Calculated properties

Q: What does DFT (PBEsol) give for Ge(Ga) in ordered Ga₀.₄Al₀.₆N (Imm2, orthorhombic) (1 in 10)?
A: The substitution energy is 2.21 eV.

Q: What does DFT (r2SCAN) give for Bi(Sn) in antiperovskite Ca₃SnO (25% Bi)?
A: The lattice constant a is 4.821 Å, the mean distance from the doped site to its 12 nearest neighbours is 3.445 Å and the change in volume per atom is 0.216 %.